crystal & case & theory & remark & harm. freq. [1/cm] \\
\hline
hydroxylated α-cristobalite SiO₂(101) (single silanols, 4.9 OH/nm²) & band of the bend of OH bonded to Si (the higher in wavenumber of 2 such; one mode per cell) at the reacting site after the step O-HfBr3* + NH3 → O-HfBr2(NH2)* + HBr (earlier: HfBr4 binds at O-H and loses Br as HBr), A_cell = 1.6 nm² & DFT-PBEsol & such values missed their lab check in r2SCAN+rVV10; another conformer than in r2SCAN+rVV10; the product may have lower forms & 1184 \\